{"formula": "ScMnSi", "sg": "P4/nmm", "case": "(100) surface plane, 3.7 Å film", "xc": "GGA-PBEsol", "surface energy γ [J/m^2]": 2.07}
{"formula": "In3Ga5Se8", "sg": "P3m1", "case": "neutral Ga-site vacancy (site 3 of 5), 64-atom cell, from the pure elements", "xc": "MACE-MPA-0+D3(BJ) (machine-learned potential)", "ΔE_f [eV]": 1.91}
{"formula": "Ti6ZnAs2", "sg": "P-62m", "case": "(10-10) surface plane, 11.9 Å film", "xc": "HSE12s", "calculated E_gap [eV]": 0.00}
{"formula": "Li2Mn2TiSe6", "sg": "P-31m", "xc": "r²SCAN+rVV10", "DOS within ~0.4 eV of E_F [states/eV per atom]": 0.364, "spin polarization near E_F [%]": 93.25, "highest spin moment of any atom [Bohr magnetons]": 3.938}